Computed values

Crystal  Case  Method  Mean length of the Au–I bonds [angstrom]  d_avg(Au–OH₂) [angstrom]  Total number of HBs donated to the outer solvating waters  Hydrogen-bond number N_HB (donor: outer waters, acceptor: solute)
[AuI(H2O)] in aqueous solution  linear, singlet  B3LYP-D4/C-PCM with 12 explicit outer waters  2.579  2.128  2  1